Crystal; Space group; System; Method; Result
Ca2Pt2Ga; Immm, No. 71; -; DFT (PBEsol); B0 89 GPa
Nb4GaC3; P63/mmc; -; DFT (r2SCAN); "lattice parameter along the a axis 3.153 Å; unit-cell parameter c 23.93 Å; calculated density 7.696 g/cm^3; mean nearest-neighbour distance 2.278 Å; shortest center-to-vertex distance in the Nb coordination polyhedron 2.165 Å; longest center-to-vertex distance in the Nb coordination polyhedron 2.259 Å"
MgSe2; Pnnm, No. 58; -; DFT (PBEsol); Debye temperature from elastic wave velocities 267.1 K
CsSrBi; P4/nmm, No. 129; at 2 GPa; DFT (r2SCAN); electron band mass 0.20 mₑ
LiYbSe2; R-3m; -; HSEsol; volume 21.4 Å^3/atom
C34H16; P21/c, No. 14; -2.25% biaxial strain in the (001) plane; SCAN+rVV10; electron band mass 1.24 mₑ
dichromium carbide; Fddd, No. 70; -1.5% biaxial strain in the (001) plane; DFT (r2SCAN); "lattice parameter along the a axis 4.032 Å; unit-cell edge length b 7.249 Å; unit-cell parameter c 14.17 Å; calculated density 7.439 g/cm^3; mean nearest-neighbour distance 2.098 Å; shortest center-to-vertex distance in the C coordination polyhedron 2.074 Å"
GaAlTe2; I4/mcm, No. 140; -; DFT (r2SCAN); electron band mass 0.47 mₑ